Calculated properties

amorphous Al2O3-HfO2-SiO2-Y2O3 (molar ratio 39.1:37.7:17.4:5.8) by r2SCAN+rVV10 (remark: a learned potential made the glass) → electronic dielectric constant 3.32, static dielectric constant ε0 13.4
amorphous SiO2-P2O5-K2O (molar ratio 81:11.9:7.1) by r2SCAN+rVV10 (remark: a learned potential made the glass) → electronic dielectric constant 2.20, static dielectric constant ε0 4.88
amorphous SiO2-GeO2-Al2O3 (molar ratio 59.7:29.8:10.5) by r2SCAN+rVV10 (remark: a learned potential made the glass; the cells have voids) → electronic dielectric constant 2.33, static dielectric constant ε0 4.83
amorphous Al2O3-HfO2 (molar ratio 60:40) by r2SCAN+rVV10 (remark: a learned potential made the glass) → electronic dielectric constant 3.22, static dielectric constant ε0 10.7
melt-quenched amorphous HfSiAlOxNy (Hf:Si:Al = 55:34:11, O:N = 50:50) by r2SCAN+rVV10 (remark: a learned potential made the glass) → electronic dielectric constant 4.74, static dielectric constant ε0 15.7
amorphous SiO0.4N1.07 by r2SCAN+rVV10 (remark: a learned potential made the glass) → electronic dielectric constant 3.56, static dielectric constant ε0 7.66
amorphous In2O3-SiO2 (molar ratio 60:40) by r2SCAN+rVV10 (remark: a learned potential made the glass) → electronic dielectric constant 3.81, static dielectric constant ε0 13.7
amorphous Si0.7Al0.3O1.11N0.5 by r2SCAN+rVV10 (remark: a learned potential made the glass) → electronic dielectric constant 2.94, static dielectric constant ε0 6.57